Computed values

Q: What does an optimally tuned hybrid (PBE-based, with a spin-orbit correction) give for the yttrium scandium oxide Y3ScO6 (Ia-3, #206)?
A: The calculated excess of the least direct gap over the band gap, by the optimally tuned hybrid is 0.00 eV.

Q: What does an optimally tuned hybrid (PBE-based) give for 4H-CSi?
A: The calculated excess of the least direct gap over the band gap, by the optimally tuned hybrid is 1.23 eV, the tuned share of exact exchange at short range is 24.9 % and the spread of the Wannier function that it's tuned on is 2.03 Å².

Q: What does an optimally tuned hybrid (PBE-based, with a spin-orbit correction) give for orthorhombic BiO4Ta?
A: The calculated excess of the least direct gap over the band gap, by the optimally tuned hybrid is 0.00 eV.

Q: What does an optimally tuned hybrid (PBE-based, with a spin-orbit correction) give for Ag2Te4O11 (P-1)?
A: The calculated excess of the least direct gap over the band gap, by the optimally tuned hybrid is 0.13 eV.

Q: What does an optimally tuned hybrid (PBE-based, with a spin-orbit correction) give for Cs2ZnSnTe4 (I-42m)?
A: The calculated excess of the least direct gap over the band gap, by the optimally tuned hybrid is 0.72 eV.

Task: estimate the an optimally tuned hybrid (PBE-based, with a spin-orbit correction) result for the silver copper gallium selenide AgCuGa2Se4 (I-4, #82).
Answer: calculated excess of the least direct gap over the band gap, by the optimally tuned hybrid 0.00 eV

Task: estimate the an optimally tuned hybrid (PBE-based, with a spin-orbit correction) result for the mercury rhenium oxide HgReO4 (P2_1/c, #14).
Answer: calculated excess of the least direct gap over the band gap, by the optimally tuned hybrid 0.00 eV

Task: estimate the an optimally tuned hybrid (PBE-based, with a spin-orbit correction) result for defect chalcopyrite CdGa2Te4 (I-4, #82).
Answer: calculated excess of the least direct gap over the band gap, by the optimally tuned hybrid 0.00 eV